Relaxed structures from a DFT study of interstitial O near the interface of amorphous Al2O3 on amorphous InGa3Zn2O8

They can include metastable forms and reference structures, such as a clean host or a free molecule. Learned potentials proposed many of the starting structures, and made any amorphous part.

A periodic cell (Al52Ga30In10O159Zn20, charge +2), relaxed in r2SCAN:
271
Lattice="11 0 0 0 11 0 0 0 25.3497" pbc="T T T"
Ga 8.368 3.835 0.194
O 7.858 9.348 0.241
O 0.299 9.883 0.278
In 2.543 3.889 0.412
Zn 7.539 0.307 0.657
Zn 3.618 0.65 0.674
O 5.635 7.181 0.764
Ga 9.6 9.067 0.897
Ga 5.564 5.22 0.963
Ga 3.451 7.321 1.022
O 8.957 5.4 1.119
O 5.813 3.178 1.211
O 3.704 5.446 1.178
In 10.977 6.162 1.191
O 1.522 7.694 1.2
O 9.021 2.746 1.567
O 3.017 2.282 1.673
Zn 10.971 2.858 1.656
O 3.323 10.066 1.725
O 0.409 0.974 1.756
Zn 1.471 9.668 1.88
O 9.014 10.525 2.109
O 6.296 0.35 2.164
O 0.772 4.472 2.329
O 9.878 7.757 2.304
Ga 6.041 2.082 2.623
Zn 8.306 6.359 2.69
O 6.022 5.476 2.821
O 3.945 7.782 2.822
Ga 10.322 0.346 3.112
Zn 8.738 3.594 3.209
O 7.301 7.926 3.183
Ga 2.822 1.994 3.445
Ga 5.641 7.252 3.367
Ga 3.874 9.832 3.449
In 7.313 9.964 3.377
O 0.402 9.802 3.584
O 4.654 2.53 3.886
Zn 4.755 4.555 3.888
Ga 10.727 8.052 3.922
O 7.279 2.441 3.971
O 0.999 6.735 3.953
O 2.899 0.332 4.123
Ga 1.264 4.837 4.063
O 8.831 5.176 4.209
O 9.997 1.795 4.266
Zn 2.845 7.142 4.413
O 5.466 9.741 4.353
O 1.735 2.933 4.568
O 3.116 5.187 4.72
O 8.622 10.626 4.897
O 3.03 8.924 5.099
Zn 1.636 10.316 5.096
Ga 8.306 1.456 5.197
O 5.207 7.191 5.228
Ga 5.522 2.426 5.567
O 5.948 4.26 5.628
O 10.053 7.974 5.621
Zn 10.845 2.81 5.724
O 0.511 4.685 5.82
In 7.91 4.868 6.036
Ga 4.772 8.902 5.973
O 6.692 1.157 6.208
O 8.813 2.835 6.49
In 2.453 3.92 6.511
Zn 4.908 5.807 6.467
Zn 10.735 6.307 6.546
In 8.968 9.434 6.594
O 0.534 10.374 6.626
O 4.077 2.535 6.75
O 4.598 10.521 6.976
O 6.938 9.046 7.07
O 0.998 2.467 7.412
O 9.091 5.775 7.413
O 1.225 7.109 7.514
Ga 6.377 10.795 7.562
Zn 1.595 0.605 7.677
Ga 0.807 8.834 7.673
O 3.563 5.201 7.789
O 4.234 8.083 7.821
O 6.294 5.758 7.917
O 8.593 0.092 7.999
Ga 4.452 1.991 8.448
In 8.133 2.129 8.385
O 10.08 8.998 8.492
Ga 3.875 9.85 8.605
O 6.184 1.401 8.749
Zn 2.777 6.858 8.73
In 6.157 7.799 8.749
O 2.027 9.609 8.781
O 3.184 0.786 8.89
Ga 0.341 2.723 9.146
Ga 5.084 4.964 9.085
Zn 8.876 5.167 9.18
O 9.592 3.232 9.434
O 5.632 9.89 9.42
O 0.184 0.86 9.615
Ga 9.615 10.765 9.618
O 4.431 3.341 9.716
O 1.531 3.926 9.881
O 7.117 4.384 9.913
Ga 9.563 7.95 9.937
O 7.784 7.545 9.953
O 4.69 6.484 10.05
Zn 1.89 0.054 10.299
O 10.009 6.247 10.362
O 8.292 0.902 10.461
Zn 6.349 0.322 10.562
O 1.955 6.987 10.617
Ga 2.994 3.321 10.892
O 9.893 9.47 11.011
O 7.256 3.734 11.163
In 0.683 5.408 11.213
O 3 9.777 11.218
O 2.386 1.689 11.497
In 9.247 2.319 11.669
Zn 7.728 6.59 11.656
Ga 4.358 6.431 11.859
Ga 2.13 8.33 11.898
O 5.305 1.032 12.02
O 10.774 3.61 12.068
O 8.026 4.647 12.083
O 3.498 4.686 12.054
O 6.007 7.011 12.437
Zn 3.738 0.047 12.486
O 10.346 0.914 12.864
Ga 1.133 1.375 12.865
Ga 9.861 9.15 12.881
O 3.407 7.523 13.019
O 8.462 7.916 12.966
O 0.6 8.338 13.018
O 0.664 5.633 13.298
Ga 6.164 1.842 13.395
O 8.028 2.141 13.487
O 2.064 10.925 13.505
Ga 6.717 8.303 13.609
O 5.982 3.662 13.667
Al 0.114 4.05 13.845
Zn 4.106 4.142 13.775
O 6.524 10.102 13.79
Al 7.775 4.07 13.879
O 1.338 2.756 13.978
Al 0.709 7.06 14.286
O 9.704 9.998 14.507
O 9.477 4.022 14.562
Ga 9.478 0.888 14.651
O 7.481 5.623 14.77
Al 3.738 7.523 14.874
O 4.207 5.724 14.994
O 5.507 1.387 15.11
O 5.782 7.636 15.128
O 3.46 9.308 15.142
Al 2.09 10.442 15.191
O 2.089 6.828 15.299
O 10.338 7.265 15.335
Al 6.455 10.871 15.351
O 3.291 3.443 15.488
Al 5.871 5.816 15.643
Al 8.77 6.496 15.731
Al 1.498 2.521 15.788
O 0.808 4.294 15.778
Al 2.517 5.142 15.841
O 8.054 0.428 15.897
O 10.559 1.922 15.856
O 2.323 0.971 16.017
Al 10 8.967 16.01
O 0.736 9.634 16.038
O 8.294 8.219 16.096
Al 4.799 2.722 16.171
Al 9.836 3.581 16.377
O 5.841 4.144 16.472
O 5.792 9.808 16.559
Al 6.65 8.223 16.775
Al 4.136 9.344 16.81
O 8.139 2.888 16.942
O 9.034 5.188 16.918
O 4.094 7.621 17.024
O 6.745 6.376 17.186
Al 7.361 4.437 17.375
Al 8.028 1.234 17.492
O 2.631 5.285 17.585
O 2.946 10.219 17.63
O 4.378 1.959 17.658
O 1.619 2.589 17.74
Al 1.211 9.627 17.779
Al 2.754 1.046 17.908
O 10.263 9.125 18.074
O 10.398 3.477 18.18
Al 2.92 6.952 18.154
O 1.478 7.961 18.242
O 6.61 0.625 18.334
Al 1.29 4.332 18.381
O 9.45 0.828 18.459
Al 0.006 1.816 18.532
O 6.948 8.537 18.496
O 0.981 0.229 18.564
O 0.218 5.727 18.59
Al 9.557 5.058 18.96
Al 7.346 6.833 18.961
Al 10.844 7.431 18.968
O 7.604 4.784 19.092
O 9.093 6.867 19.084
Al 5.211 1.563 19.212
Al 9.55 10.264 19.332
Al 6.463 10.061 19.417
O 4.789 9.354 19.603
O 3.468 0.949 19.663
O 3.545 6.783 19.771
O 6.05 2.905 20.13
O 1.999 4.237 20.076
O 6.046 6.436 20.101
O 0.571 1.909 20.236
O 8.064 10.124 20.225
Al 1.091 0.159 20.467
Al 6.228 4.693 20.537
O 5.778 0.453 20.62
Al 4.988 7.837 20.613
O 2.199 9.742 20.579
O 9.887 4.694 20.675
O 0.278 7.49 20.686
Al 3.877 10.479 20.666
Al 3.042 5.494 20.842
O 10.547 10.32 20.753
Al 1.416 3.019 21.25
O 4.468 4.601 21.406
Al 6.662 1.799 21.479
Al 1.824 8.149 21.53
O 6.342 8.631 21.546
Al 0.143 5.816 21.551
O 8.345 2.337 21.943
O 1.897 6.251 21.939
O 3.69 8.188 21.877
Al 7.715 9.583 21.883
O 7.279 4.87 22.032
Al 8.959 4.193 22.13
O 1.103 0.411 22.265
O 2.788 2.434 22.258
O 0.528 3.981 22.389
O 4.01 10.915 22.481
Al 10.727 10.173 22.579
Al 4.227 3.379 22.665
O 9.197 9.05 22.709
O 7.205 0.107 22.842
O 5.716 2.443 22.843
O 9.873 6.008 22.782
Al 2.58 0.807 23.043
O 0.923 8.832 23.035
Al 8.558 1.38 23.448
Al 6.662 5.753 23.447
O 5.094 6.391 23.461
Al 9.331 7.462 23.535
Al 4.29 7.904 23.483
Al 5.473 10.796 23.516
O 10.043 0.469 23.875
O 9.343 3.706 23.916
O 7.663 7.104 24.036
Al 0.106 3.946 24.058
O 5.472 9.132 24.132
O 4.123 3.478 24.427
O 2.177 0.529 24.7
O 2.976 8.007 24.655
Al 5.769 2.59 24.763
O 6.703 4.562 24.824
Al 1.153 8.381 24.774
O 5.201 0.849 24.908
O 7.594 1.923 24.852
O 0.99 5.146 24.986
O 10.353 7.693 24.977
O 0.592 2.581 25.074
Al 6.65 8.176 25.06
Al 0.467 0.735 25.221

A periodic cell (Al52Ga30In10O159Zn20, charge +1, net moment 1 μB), relaxed in r2SCAN:
271
Lattice="11 0 0 0 11 0 0 0 25.3497" pbc="T T T"
Ga 8.361 3.867 0.222
O 7.865 9.364 0.244
O 0.289 9.901 0.296
In 2.522 3.896 0.43
Zn 7.559 0.319 0.685
Zn 3.61 0.661 0.676
O 5.627 7.196 0.783
Ga 9.593 9.079 0.925
Ga 5.546 5.227 0.958
Ga 3.434 7.334 1.021
O 8.956 5.427 1.147
O 5.796 3.175 1.213
O 3.689 5.461 1.176
In 10.977 6.177 1.215
O 1.512 7.716 1.208
O 8.981 2.779 1.609
O 2.993 2.28 1.673
Zn 10.929 2.868 1.685
O 3.306 10.092 1.74
O 0.379 0.987 1.782
Zn 1.455 9.696 1.904
O 9.003 10.54 2.136
O 6.282 0.328 2.162
O 0.779 4.469 2.322
O 9.874 7.774 2.325
Ga 6.031 2.063 2.612
Zn 8.31 6.369 2.739
O 6.012 5.473 2.806
O 3.933 7.804 2.81
O 7.285 7.954 3.142
Ga 10.303 0.362 3.161
Zn 8.684 3.61 3.268
Ga 5.634 7.255 3.315
Ga 2.806 1.982 3.447
In 7.305 9.981 3.428
Ga 3.869 9.843 3.46
O 0.394 9.816 3.615
O 4.639 2.502 3.862
Zn 4.761 4.53 3.878
O 0.985 6.724 3.916
Ga 10.727 8.057 3.946
O 7.258 2.399 3.973
O 2.873 0.324 4.144
Ga 1.27 4.82 4.062
O 9.985 1.826 4.306
O 8.75 5.188 4.273
Zn 2.826 7.135 4.375
O 5.45 9.769 4.386
O 1.738 2.936 4.565
O 3.12 5.191 4.696
O 8.655 10.632 4.922
O 3.014 8.903 5.094
Zn 1.631 10.3 5.139
Ga 8.296 1.462 5.238
O 5.225 7.205 5.179
Ga 5.508 2.389 5.545
O 5.901 4.22 5.601
O 10.062 7.973 5.638
Zn 10.737 2.887 5.808
O 0.519 4.694 5.812
Ga 4.731 8.865 5.978
In 7.821 4.927 6.133
O 6.669 1.109 6.184
Zn 4.847 5.824 6.388
O 8.751 2.848 6.526
In 2.445 3.867 6.502
Zn 10.752 6.31 6.575
O 4.048 2.448 6.716
In 9.069 9.48 6.653
O 0.581 10.313 6.707
O 4.618 10.448 7.023
O 7.057 9.04 7.173
O 0.952 2.489 7.431
O 9.149 5.727 7.438
O 1.283 7.074 7.512
Ga 6.403 10.756 7.536
Zn 1.522 0.636 7.718
O 3.589 5.154 7.732
O 6.322 5.78 7.742
O 4.29 8.017 7.8
Ga 0.845 8.784 7.786
O 8.694 0.154 8.019
Ga 4.431 1.873 8.406
In 8.098 2.163 8.466
O 10.103 8.964 8.539
O 6.15 1.258 8.736
Zn 2.844 6.81 8.709
Ga 3.909 9.756 8.66
In 6.232 7.728 8.784
O 3.142 0.69 8.856
Ga 5.165 4.857 8.937
O 2.086 9.424 8.941
Ga 0.35 2.75 9.203
Zn 9.002 5.249 9.256
O 9.616 3.29 9.484
O 6.997 3.967 9.466
O 5.629 9.756 9.531
O 0.233 0.854 9.606
O 4.39 3.276 9.602
Ga 9.611 10.835 9.69
O 1.594 3.944 9.835
O 7.899 7.158 9.925
O 4.859 6.341 9.976
Ga 9.577 7.924 9.996
Zn 1.91 0.01 10.324
O 10.333 6.306 10.258
O 8.294 0.97 10.483
Zn 6.342 0.298 10.594
O 6.907 3.406 10.717
O 2.294 6.919 10.734
Ga 3.041 3.295 10.847
O 9.812 9.48 11.03
In 0.856 5.392 11.26
O 3.044 9.817 11.311
O 2.395 1.696 11.481
In 9.124 2.597 11.667
Ga 4.274 6.443 11.739
Zn 7.715 6.376 11.787
O 5.296 1.078 12.033
O 3.476 4.663 12.029
Ga 2.193 8.365 11.968
O 10.964 3.545 12.056
O 8.306 4.603 12.175
O 5.966 7.021 12.352
Zn 3.679 0.18 12.534
O 10.258 1.044 12.815
Ga 1.038 1.505 12.792
O 8.432 7.906 12.945
Ga 9.825 9.136 12.892
O 0.603 8.337 13.001
O 3.443 7.514 13.063
O 0.687 5.647 13.331
Ga 6.161 1.93 13.384
O 1.96 0.022 13.488
Ga 6.667 8.305 13.53
O 8.012 2.163 13.558
O 5.999 3.748 13.638
Al 0.144 4.059 13.849
Al 7.838 4.141 13.835
Zn 4.118 4.193 13.764
O 6.523 10.102 13.756
O 1.362 2.773 14.021
Al 0.719 7.081 14.302
O 9.715 10.043 14.479
Ga 9.446 0.96 14.592
O 9.527 4.027 14.596
O 7.504 5.655 14.786
Al 3.743 7.539 14.887
O 4.206 5.739 15.028
O 5.506 1.42 15.092
O 5.778 7.652 15.1
O 3.409 9.348 15.118
Al 2.036 10.493 15.148
O 2.09 6.847 15.327
O 10.337 7.309 15.331
Al 6.461 10.897 15.302
O 3.307 3.463 15.499
Al 5.887 5.827 15.628
Al 8.776 6.533 15.745
Al 1.507 2.528 15.808
O 0.835 4.307 15.843
O 8.054 0.435 15.887
O 10.563 1.923 15.878
Al 2.535 5.155 15.862
O 2.337 0.976 16.039
Al 9.987 9.018 15.99
O 0.722 9.673 16.046
O 8.297 8.256 16.107
Al 4.809 2.74 16.168
Al 9.857 3.594 16.384
O 5.857 4.159 16.471
O 5.777 9.847 16.519
Al 6.632 8.258 16.743
Al 4.115 9.401 16.762
O 9.043 5.213 16.93
O 8.157 2.904 16.961
O 4.093 7.677 17.009
O 6.74 6.409 17.176
Al 7.373 4.45 17.368
Al 8.04 1.242 17.475
O 2.648 5.316 17.608
O 4.391 1.981 17.663
O 2.963 10.235 17.673
O 1.63 2.598 17.761
Al 1.216 9.653 17.779
Al 2.766 1.063 17.919
Al 2.932 6.992 18.15
O 10.267 9.149 18.094
O 10.411 3.501 18.195
O 1.481 7.988 18.244
O 6.617 0.648 18.334
Al 1.282 4.358 18.364
O 9.445 0.842 18.475
Al 0.008 1.832 18.534
O 6.927 8.574 18.471
O 0.982 0.244 18.581
O 0.214 5.758 18.597
Al 7.336 6.87 18.937
Al 9.552 5.09 18.955
Al 10.841 7.465 18.964
O 7.598 4.814 19.087
O 9.084 6.9 19.082
Al 5.222 1.595 19.215
Al 9.542 10.276 19.345
Al 6.465 10.099 19.392
O 3.483 0.979 19.675
O 4.812 9.383 19.657
O 3.546 6.818 19.775
O 6.051 2.944 20.134
O 1.983 4.261 20.078
O 6.05 6.472 20.098
O 0.562 1.926 20.247
O 8.05 10.105 20.234
Al 1.078 0.177 20.478
Al 6.236 4.731 20.532
O 5.8 0.494 20.628
Al 4.993 7.859 20.642
O 2.199 9.769 20.598
O 9.874 4.727 20.676
O 0.272 7.526 20.686
Al 3.874 10.512 20.676
Al 3.032 5.519 20.83
O 10.533 10.345 20.771
Al 1.401 3.046 21.254
O 4.461 4.633 21.407
Al 6.658 1.847 21.483
Al 0.128 5.851 21.54
Al 1.82 8.171 21.538
O 6.332 8.608 21.631
O 1.882 6.265 21.933
O 3.679 8.195 21.898
Al 7.702 9.584 21.898
O 8.341 2.357 21.969
O 7.276 4.897 22.039
Al 8.965 4.226 22.147
O 1.096 0.429 22.278
O 2.777 2.464 22.266
O 0.494 3.987 22.398
O 4.007 10.94 22.49
Al 10.719 10.192 22.593
Al 4.217 3.414 22.673
O 9.192 9.066 22.723
O 9.866 6.041 22.779
O 7.199 0.108 22.864
O 5.711 2.48 22.851
O 0.915 8.85 23.047
Al 2.573 0.834 23.051
Al 8.537 1.372 23.459
Al 6.659 5.772 23.459
O 5.086 6.398 23.494
Al 4.29 7.917 23.499
Al 5.469 10.802 23.528
Al 9.323 7.483 23.553
O 10.033 0.482 23.889
O 9.327 3.761 23.943
Al 0.092 3.966 24.073
O 7.659 7.116 24.062
O 5.455 9.148 24.17
O 4.109 3.498 24.437
O 2.161 0.554 24.708
O 2.964 8.022 24.66
Al 5.76 2.603 24.769
O 6.696 4.577 24.838
Al 1.141 8.4 24.788
O 5.183 0.869 24.904
O 7.59 1.929 24.867
O 0.983 5.165 24.993
O 10.348 7.709 24.993
O 0.561 2.598 25.097
Al 6.647 8.193 25.084
Al 0.452 0.753 25.241

A periodic cell (Al52Ga30In10O159Zn20, charge +2), relaxed in HSE06:
271
Lattice="11 0 0 0 11 0 0 0 25.3497" pbc="T T T"
Ga 8.383 3.853 0.174
O 7.842 9.345 0.231
O 0.308 9.884 0.267
In 2.569 3.885 0.381
Zn 7.328 0.256 0.544
Zn 3.621 0.659 0.67
O 5.631 7.181 0.695
Ga 9.597 9.08 0.893
Ga 5.575 5.23 0.954
Ga 3.476 7.318 0.991
O 3.717 5.446 1.121
O 8.965 5.428 1.062
O 5.83 3.18 1.202
In 10.984 6.168 1.169
O 1.539 7.686 1.164
O 9.072 2.779 1.521
Zn 0.018 2.872 1.614
O 0.421 0.981 1.722
O 3.026 2.303 1.675
O 3.333 10.084 1.739
Zn 1.488 9.65 1.861
O 9.04 10.483 2.128
O 6.306 0.366 2.193
O 0.753 4.5 2.339
O 9.906 7.755 2.292
Ga 6.073 2.105 2.629
Zn 8.322 6.365 2.656
O 6.016 5.502 2.803
O 3.969 7.776 2.787
Ga 10.348 0.346 3.071
O 7.309 7.932 3.14
Zn 8.795 3.559 3.187
Ga 5.654 7.278 3.377
In 7.345 9.963 3.358
Ga 2.856 2.02 3.454
Ga 3.901 9.861 3.452
O 0.429 9.809 3.574
O 4.689 2.559 3.897
Zn 4.786 4.585 3.915
Ga 10.736 8.068 3.917
O 7.319 2.455 3.961
O 1.016 6.764 3.963
O 2.937 0.361 4.129
Ga 1.27 4.867 4.059
O 10.014 1.768 4.249
O 8.861 5.165 4.152
O 5.5 9.701 4.324
Zn 2.871 7.155 4.381
O 1.754 2.955 4.565
O 3.124 5.198 4.713
O 8.589 10.618 4.923
O 3.069 8.938 5.063
Zn 1.666 10.314 5.079
Ga 8.317 1.445 5.184
O 5.212 7.184 5.226
Ga 5.525 2.452 5.592
O 10.044 7.998 5.609
Zn 10.886 2.804 5.698
O 5.995 4.277 5.651
O 0.518 4.704 5.808
In 7.981 4.815 5.961
Ga 4.797 8.904 5.962
O 6.699 1.189 6.215
O 8.843 2.812 6.465
In 2.458 3.961 6.505
Zn 4.962 5.825 6.513
Zn 10.735 6.329 6.557
In 8.939 9.418 6.6
O 0.605 10.394 6.637
O 4.089 2.587 6.77
O 4.61 10.537 6.942
O 6.924 9.057 7.079
O 1.016 2.518 7.421
O 9.064 5.759 7.37
O 1.201 7.148 7.538
Ga 6.372 10.815 7.562
Zn 1.591 0.656 7.695
Ga 0.814 8.876 7.708
O 3.544 5.234 7.791
O 4.242 8.108 7.805
O 8.586 0.086 8.004
O 6.26 5.788 8.011
In 8.157 2.11 8.358
Ga 4.458 2.029 8.465
O 10.076 9.025 8.5
Ga 3.878 9.876 8.561
O 6.196 1.444 8.746
Zn 2.747 6.891 8.759
In 6.133 7.829 8.769
O 2.055 9.602 8.824
O 3.201 0.799 8.874
Ga 0.326 2.749 9.145
Ga 5.017 5.011 9.129
Zn 8.826 5.179 9.153
O 9.573 3.24 9.386
O 5.62 9.934 9.395
O 0.196 0.873 9.584
Ga 9.63 10.774 9.62
O 4.391 3.372 9.731
O 1.488 3.94 9.939
Ga 9.542 7.978 9.948
O 7.127 4.474 10.039
O 7.757 7.626 9.97
O 4.613 6.531 10.082
Zn 1.932 0.079 10.314
O 9.974 6.266 10.321
O 8.311 0.906 10.464
Zn 6.348 0.353 10.561
O 1.892 6.992 10.655
Ga 2.963 3.342 10.929
O 9.892 9.483 11.026
O 7.357 3.791 11.23
In 0.604 5.428 11.229
O 2.967 9.779 11.285
O 2.362 1.704 11.517
In 9.246 2.281 11.705
Zn 7.672 6.635 11.655
Ga 4.324 6.453 11.896
Ga 2.097 8.327 11.932
O 5.322 1.011 12.057
O 10.692 3.642 12.089
O 3.521 4.688 12.08
O 7.978 4.712 12.161
O 5.965 7.061 12.457
Zn 3.776 10.988 12.552
O 10.366 0.917 12.902
Ga 1.159 1.356 12.917
Ga 9.841 9.148 12.902
O 8.428 7.944 12.979
O 0.569 8.333 13.048
O 3.367 7.522 13.062
O 0.637 5.631 13.312
Ga 6.175 1.824 13.434
O 8.036 2.134 13.51
Ga 6.695 8.317 13.648
O 2.101 10.936 13.574
O 5.989 3.638 13.717
Zn 4.13 4.154 13.802
O 6.49 10.11 13.842
Al 0.08 4.05 13.858
Al 7.767 4.075 13.919
O 1.312 2.771 13.991
Al 0.695 7.05 14.307
O 9.686 10.001 14.528
O 9.461 4.026 14.607
Ga 9.473 0.889 14.684
O 7.471 5.62 14.819
Al 3.72 7.523 14.922
O 4.203 5.731 15.025
O 5.5 1.386 15.145
O 5.789 7.635 15.171
O 3.475 9.304 15.188
O 2.071 6.815 15.322
Al 2.112 10.441 15.258
O 10.322 7.26 15.35
Al 6.441 10.872 15.404
O 3.286 3.448 15.501
Al 5.862 5.824 15.685
Al 1.478 2.535 15.803
O 0.801 4.296 15.804
Al 8.759 6.494 15.771
O 8.042 0.439 15.924
O 10.55 1.929 15.877
Al 2.508 5.134 15.857
O 2.308 0.995 16.041
Al 9.998 8.963 16.017
O 8.3 8.217 16.138
O 0.727 9.63 16.053
Al 4.789 2.727 16.194
Al 9.824 3.578 16.405
O 5.828 4.149 16.508
O 5.793 9.795 16.605
Al 6.661 8.222 16.814
Al 4.142 9.33 16.873
O 8.132 2.891 16.976
O 9.03 5.187 16.956
O 4.069 7.604 17.037
O 6.745 6.373 17.221
Al 7.354 4.438 17.397
Al 8.012 1.234 17.524
O 2.616 5.277 17.598
O 2.912 10.227 17.604
O 4.372 1.956 17.676
O 1.609 2.593 17.759
Al 1.19 9.624 17.793
Al 2.744 1.053 17.915
O 10.264 9.124 18.092
O 10.401 3.486 18.199
Al 2.893 6.94 18.159
O 1.469 7.965 18.269
O 6.608 0.614 18.371
Al 1.273 4.333 18.385
O 9.46 0.845 18.455
Al 0.009 1.823 18.536
O 6.941 8.513 18.541
O 0.968 0.227 18.576
O 0.214 5.735 18.606
Al 9.557 5.064 18.968
Al 7.343 6.815 18.994
Al 10.834 7.434 18.991
O 7.593 4.784 19.116
O 9.089 6.863 19.11
Al 5.214 1.533 19.216
Al 9.573 10.291 19.328
O 4.731 9.354 19.535
Al 6.455 9.999 19.519
O 3.453 0.937 19.665
O 3.55 6.768 19.763
O 6.051 2.881 20.144
O 1.998 4.245 20.078
O 6.045 6.428 20.14
O 0.572 1.911 20.241
O 8.098 10.19 20.222
Al 1.094 0.163 20.468
Al 6.226 4.672 20.545
O 5.75 0.431 20.639
Al 4.966 7.839 20.556
O 2.186 9.739 20.584
O 9.892 4.695 20.682
O 0.272 7.481 20.705
Al 3.863 10.465 20.655
Al 3.05 5.488 20.844
O 10.558 10.319 20.756
Al 1.427 3.021 21.24
O 4.467 4.577 21.405
O 6.351 8.76 21.362
Al 6.677 1.768 21.477
Al 1.819 8.15 21.525
Al 0.158 5.804 21.556
O 3.704 8.21 21.846
O 8.351 2.341 21.924
O 1.913 6.262 21.935
Al 7.746 9.624 21.863
O 7.281 4.853 22.034
Al 8.957 4.181 22.114
O 1.099 0.413 22.265
O 2.788 2.425 22.25
O 0.557 3.995 22.379
O 3.996 10.915 22.477
Al 4.239 3.344 22.647
Al 10.732 10.178 22.575
O 9.2 9.05 22.699
O 7.221 0.129 22.822
O 5.715 2.398 22.841
O 9.893 5.988 22.802
Al 2.574 0.804 23.033
O 0.924 8.834 23.03
Al 6.664 5.753 23.43
O 5.114 6.421 23.396
Al 8.6 1.444 23.454
Al 9.349 7.46 23.52
Al 4.292 7.92 23.453
Al 5.482 10.819 23.462
O 10.054 0.48 23.866
O 9.357 3.649 23.888
Al 0.118 3.943 24.038
O 7.67 7.113 23.984
O 5.511 9.138 24.046
O 4.138 3.444 24.41
O 2.995 8.032 24.637
O 2.195 0.527 24.692
O 7.593 1.939 24.839
Al 5.79 2.589 24.755
O 6.707 4.573 24.812
Al 1.16 8.392 24.766
O 5.261 0.811 24.923
O 0.628 2.578 25.039
O 0.996 5.124 24.99
O 10.353 7.71 24.967
Al 6.655 8.172 25.008
Al 0.479 0.733 25.202
